crystal	system	method	remark	result
Si0.5Ge0.5(100)-(2×1), with one H on each dimer atom	etch step (*Si)2Ge(OH)2 + H2O(g) → (*Si)Ge(OH)3 + *SiH (H2O breaking the Ge-Si back bond; once the site has reacted with 1 H2O), at the Ge that starts bonded to O at 1.79, O at 1.80, Si at 2.40 and Si at 2.41 Å, whose 2.41 Å bond breaks, 1.22 nm² cell	RPBE//r2SCAN+rVV10	r2SCAN+rVV10 missed its lab check on barriers; one random arrangement of the alloy	barrier height ΔE‡ above the adsorbed pre-reaction complex 1.68 eV; ΔE‡ measured from the separated reactants 1.48 eV; reverse barrier 1.07 eV
dimerized Si(100)-(2×1) with one terminal Si-H bond per dimer atom	etch step (*Si)SiBr3 + HBr(g) → *SiH + SiBr4(g) (HBr breaking the last Si-Si back bond; once the site has reacted with 2 HBr), computational cell spanning 1.18 nm² in the surface plane	rev-vdW-DF2//r2SCAN+rVV10	r2SCAN+rVV10 missed its lab check on barriers; a lower path may exist	barrier height ΔE‡ above the adsorbed pre-reaction complex 1.66 eV; ΔE‡ measured from the separated reactants 1.44 eV; overall reaction barrier, taken as the greatest climb from any state to a later one on the energy profile including desorption 1.66 eV
a-Si$_{3}$N$_{4}$ with 4.3 NH$_{2}$/nm² and 4.3 NH/nm²	reaction N-H* + HfCp2Me2 → N-Hf(C5H5)Me2* + CpH (HfCp2Me2 = bis(cyclopentadienyl)dimethylhafnium), cell footprint 1.16 nm²	r2SCAN+rVV10	this method missed its lab check on barriers; an approximate top, which may be no true saddle; its edge-sharing tetrahedra may be unusually reactive; one patch of a glass that a learned potential made; the slab has a lower form	barrier height measured from the adsorbed state 2.06 eV; transition-state energy referenced to the reactants at infinite separation 1.20 eV
low-cristobalite SiO$_{2}$(101) with 4.9 single silanol groups per square nanometre	reaction O-HfCl3* + OH → O-HfCl2(OH)* + Cl (ligand's substitution by a radical; following O-H* + HfCl4 → O-HfCl3* + HCl; the grafted Hf is bonded to one O and one OH of the surface), cell cross-section 1.63 nm² parallel to the surface	RPBE//r2SCAN+rVV10	not checked against measurements; a lower path may exist; an electron probably moves on adsorption; the saddle may be that of another motion; the surface has already gained unpaired spins	ΔE‡ (from the adsorbed state) 0.55 eV; energetic span of the reaction path, desorption included (largest rise from any state to a later one) 0.59 eV
bare (0001) surface of α-Al$_{2}$O$_{3}$	reaction SiMe2(NMe2)2 → SiMe2(NMe2)* + NMe2* (dissociative adsorption), cell cross-section 1.37 nm² parallel to the surface	rev-vdW-DF2//r2SCAN+rVV10	r2SCAN+rVV10 missed its lab check on barriers	ΔE‡ (from the adsorbed state) 0.42 eV; apparent barrier referenced to separated reactants -1.80 eV; reverse barrier 0.60 eV
amorphous ZrO2	reaction Zr-O + H2 → Zr-H + H-O of one molecule with one Zr-O bond, at the bond with the lowest transition state found	PBE0-D3(BJ) on r2SCAN+rVV10 geometries	barely checked against measurements; a learned potential made the glass; probably about 0.2 eV too low, to judge by coupled cluster on molecules; the search is unsure in glasses with a metal; the attacked bond doesn't fully break; a higher saddle may lie on the way	barrier to reaction from the molecule's energetically most favourable state beside the bond 0.41 eV
amorphous SiOₓ with x = 1.5 (modelled as Si44O66)	reaction Si-O + H2O → Si-OH + H-O of one molecule with one Si-O bond, at the bond with the lowest transition state found	r2SCAN on r2SCAN+rVV10 geometries	barely checked against measurements; the glass is a bond-switching model; probably about 0.2 eV too low, to judge by coupled cluster on molecules	barrier to reaction from the molecule's energetically most favourable state beside the bond 0.89 eV
Ge(111), with one H on each top Ge atom	etch step (*Ge)3GeH + NH3(g) → (*Ge)2GeH(NH2) + *GeH (NH3 breaking the Ge-Ge back bond), 1.25 nm² cell	RPBE//r2SCAN+rVV10	r2SCAN+rVV10 missed its lab check on barriers	barrier height ΔE‡ above the adsorbed pre-reaction complex 2.34 eV; ΔE‡ measured from the separated reactants 2.44 eV; reverse barrier 0.76 eV; effective activation energy E$_{a}$,eff (greatest rise from any state to any later state) 2.44 eV
Cu2O(100) with 5.6 bridging OH per nm² (a model of copper's native oxide)	reaction C6H6N* + H* → aniline at a full inhibitor layer of aniline (bound by aniline + OH* → C6H6N* + H2O; 4.2 per nm²), 1.43 nm² cell	rev-vdW-DF2//r2SCAN+rVV10	r2SCAN+rVV10 missed its lab check on layers' densities and losses; a higher saddle may lie on the way	activation barrier 1.34 eV